Within DFT-HSE06, the point defect Pt$_\text{Si}^{0}$ (5-fold site) in Ca2 Ga1 Pt4 Si3 (space group P-4m2) (supercell size: 40 atoms, reference: pure elements) (remark: doubtful: it includes the strain energy of another functional's geometry) is found to have a defect formation enthalpy ΔH$_f$ of 1.1 eV. Within DFT (LDA), the point defect V$_\text{Pb}^{0}$ in Ag1 Cl6 Cs2 Pb1 (space group I4/m) (supercell size: 40 atoms, reference: pure elements) (remark: doubtful: it includes the strain energy of another functional's geometry) is found to have a defect formation enthalpy ΔH$_f$ of 3.7 eV. The point defect Si$_\text{Co}^{0}$ in Co4 Hf2 Si4 Zr1 (space group Immm) (supercell size: 33 atoms, reference: pure elements) was studied in SOGGA (remark: doubtful: it includes the strain energy of another functional's geometry), where its defect formation enthalpy ΔH$_f$ equals 0.2 eV. Within r2SCAN+SOC, the point defect V$_\text{Au}^{0}$ (site 3 of 3) in Ag1 Au3 Sr2 (space group Cm) (supercell size: 24 atoms, reference: pure elements) (remark: doubtful: it includes the strain energy of another functional's geometry) is found to have a defect formation enthalpy ΔH$_f$ of 1.4 eV.